Computed values

substitutional Sb on one Al site 4.0 Å below the Al-terminated Al₃Ti(110) surface was studied in r2SCAN+rVV10 on rescaled rev-vdW-DF2 geometries (remark: the same calculation in rev-vdW-DF2 missed its lab check on pure metals), where its substitution energy (Sb taken from gaseous SbH3 minus 3/2 H2, Al returned to solid Al) equals -0.81 eV.

substitutional Ti at the Ni site 4.0 Å below the Ni/Si-terminated NiSi(111) surface (b < a < c setting) was studied in BEEF-vdW on rescaled rev-vdW-DF2 geometries (remark: the same calculation in rev-vdW-DF2 missed its lab check on pure metals), where its substitution energy (Ti taken from solid Ti, Ni returned to ferromagnetic solid Ni) equals 1.05 eV.

Within BEEF-vdW on rescaled rev-vdW-DF2 geometries, N in place of one Ni atom 1.4 Å below the Al-terminated NiAl(100) surface (N relaxes off the site) (remark: the same calculation in rev-vdW-DF2 missed its lab check on pure metals; the clean slab may be magnetic) is found to have a substitution energy (N taken from gaseous NH3 minus 3/2 H2, Ni returned to ferromagnetic solid Ni) of 0.06 eV.

a single Ni_Si defect 3.1 Å beneath the Si-terminated (111) surface of C54-TiSi₂ (lattice parameters a < b < c) was studied in RPBE on rescaled rev-vdW-DF2 geometries (remark: the same calculation in rev-vdW-DF2 missed its lab check on pure metals; the clean surface is partly reconstructed; run without spin, though it may be magnetic), where its substitution energy (Ni taken from ferromagnetic solid Ni, Si returned to solid Si) equals 0.33 eV and its segregation energy (from the like site 4.4 Å deep, negative if this site is favored) equals -0.26 eV.

Within rev-vdW-DF2, W in place of one Si atom 0.6 Å below the Si-terminated hexagonal MoSi2(10-11) surface (remark: this method missed its lab check on pure metals) is found to have a substitution energy (W taken from solid W, Si returned to solid Si) of 2.18 eV and a segregation energy (from the like site 4.5 Å deep, negative if this site is favored) of -0.28 eV.

substitutional Cl at a site 3.0 Å below the Mo(100) surface was studied in r2SCAN+rVV10 on rescaled rev-vdW-DF2 geometries (remark: the same calculation in rev-vdW-DF2 missed its lab check on pure metals), where its substitution energy (Cl taken from gaseous HCl minus ½ H2, Mo returned to solid Mo) equals 3.77 eV and its segregation energy (from the like site 4.6 Å deep, negative if this site is favored) equals -0.72 eV.

substitutional S at a site 3.9 Å below the Pd(100) surface was studied in RPBE on rescaled rev-vdW-DF2 geometries (remark: the same calculation in rev-vdW-DF2 missed its lab check on pure metals), where its substitution energy (S taken from gaseous H2S minus H2, Pd returned to solid Pd) equals 0.44 eV.

substitutional Ti at a site 2.1 Å below the Cu(111) surface was studied in r2SCAN+rVV10 on rescaled rev-vdW-DF2 geometries (remark: the same calculation in rev-vdW-DF2 missed its lab check on pure metals), where its substitution energy (Ti taken from solid Ti, Cu returned to solid Cu) equals 0.28 eV and its segregation energy (from the like site 4.1 Å deep, negative if this site is favored) equals 0.03 eV.